{"formula": "tetragonal LuOI (lutetium oxyiodide)", "sg": "P4/nmm", "xc": "r²SCAN+D4", "lowest Γ-point optical vibrational wavenumber [cm^-1]": 49, "wavenumber of the highest vibrational mode at the Brillouin zone center with TO–LO splitting [cm^-1]": 565}
{"formula": "orthorhombic Li2BeF4 (FLiBe)", "sg": "Cmcm", "xc": "r²SCAN+rVV10", "lowest Γ-point optical vibrational wavenumber [cm^-1]": -17, "wavenumber of the highest vibrational mode at the Brillouin zone center with TO–LO splitting [cm^-1]": 923}
{"formula": "orthorhombic K2NiTe2", "sg": "Immm", "xc": "r²SCAN+rVV10", "lowest Γ-point optical vibrational wavenumber [cm^-1]": 50, "wavenumber of the highest vibrational mode at the Brillouin zone center with TO–LO splitting [cm^-1]": 246}
{"formula": "monoclinic Sc2(CN2)3 (scandium carbodiimide)", "sg": "C2/m", "xc": "r²SCAN+D4", "lowest Γ-point optical vibrational wavenumber [cm^-1]": 143, "wavenumber of the highest vibrational mode at the Brillouin zone center with TO–LO splitting [cm^-1]": 2274}
{"formula": "orthorhombic Cs2CdGe4", "sg": "Imm2", "xc": "r²SCAN+rVV10", "lowest Γ-point optical vibrational wavenumber [cm^-1]": 23, "wavenumber of the highest vibrational mode at the Brillouin zone center with TO–LO splitting [cm^-1]": 272}
{"formula": "orthorhombic Cd(NO3)Br", "sg": "Pna2_1", "xc": "r²SCAN+rVV10", "lowest Γ-point optical vibrational wavenumber [cm^-1]": 27, "wavenumber of the highest vibrational mode at the Brillouin zone center with TO–LO splitting [cm^-1]": 1486}
{"formula": "orthorhombic BeP2O6 (beryllium metaphosphate)", "sg": "C222_1", "xc": "r²SCAN+rVV10", "lowest Γ-point optical vibrational wavenumber [cm^-1]": 24, "wavenumber of the highest vibrational mode at the Brillouin zone center with TO–LO splitting [cm^-1]": 1364}
{"formula": "Ag3NbTe4", "sg": "P-43m", "xc": "r²SCAN+rVV10", "lowest Γ-point optical vibrational wavenumber [cm^-1]": 36, "wavenumber of the highest vibrational mode at the Brillouin zone center with TO–LO splitting [cm^-1]": 236}
{"formula": "monoclinic CsCuI4", "sg": "Cm", "xc": "r²SCAN+rVV10", "lowest Γ-point optical vibrational wavenumber [cm^-1]": 32, "highest zone-centre vibrational wavenumber excluding the longitudinal-optical (LO) shift [cm^-1]": 177}
{"formula": "Tl3SbS4", "sg": "I-43m", "xc": "r²SCAN+rVV10", "lowest Γ-point optical vibrational wavenumber [cm^-1]": -10, "wavenumber of the highest vibrational mode at the Brillouin zone center with TO–LO splitting [cm^-1]": 361}
{"formula": "trigonal LuAgTe2", "sg": "P3m1", "xc": "r²SCAN+rVV10", "lowest Γ-point optical vibrational wavenumber [cm^-1]": 53, "maximum vibrational wavenumber [cm^-1]": 176}
{"formula": "orthorhombic BaSiSe3", "sg": "Cmc2_1", "xc": "r²SCAN+rVV10", "lowest Γ-point optical vibrational wavenumber [cm^-1]": 3, "highest zone-centre vibrational wavenumber excluding the longitudinal-optical (LO) shift [cm^-1]": 466}